crystal & symmetry & system & theory & remark & result \\
\hline
cubic CaMnF$_6$ & Fm-3m & (001) slab, film thickness 4.0 Å & PBEsol & - & magnetic moment per atom 0.38 μB/atom \\
rhombohedral RhPd$_3$Te$_6$ & R3 & - & r2SCAN & doubtful & density of states within about 0.4 eV of the Fermi energy 0.464 states/eV per atom \\
RuTiZr$_{2}$N$_{4}$ & #11 & (010) facet, slab thickness = 6.4 Å & HSE06 & doubtful: it includes the strain energy of another functional's geometry & surface energy σ 2.46 J/m2 \\
hexagonal LiBC & P6$_3$/mmc & (11-20) slab, film thickness 6.9 Å & revTPSS & - & electron affinity χ 3.29 eV \\